Computed values

tetragonal NiPdAuZn<sub>3</sub> (I4/mmm) | DFT-r2SCAN | bulk modulus: 154 GPa